## Zn5MgSb4 (P-42m)
SevenNet-0 (machine-learned potential) results
average volume per atom: 26.5 A^3/atom

## rutile TiO2 (P42/mnm), +1% strain applied along the [100] axis
DFT-PBEsol results
ΔE vs. the undeformed cell: 0.368 meV/atom
uniaxial stress σ (positive in tension): 1.334 GPa